Computed values

SevenNet-0+D3(BJ) (machine-learned potential) predicts that CuAgSbO3 (space group Pc) (remark: without LO-TO splitting) has a highest optical phonon frequency at Γ of 604 cm-1.
PET-OMAD-S (machine-learned potential) gives GaSc₆LaN₈ (space group C2/m) (remark: without LO-TO splitting) a highest optical phonon frequency at Γ of 637 cm-1.
MACE-MPA-0 (machine-learned potential) predicts that NbLaPb₂O₆ (space group C2/m) (remark: without LO-TO splitting) has a highest optical phonon frequency at Γ of 696 cm-1.
MACE-MPA-0 (machine-learned potential) predicts that Cu₂KPO₄ (space group I4̄2m) (remark: without LO-TO splitting) has a highest optical phonon frequency at Γ of 905 cm-1.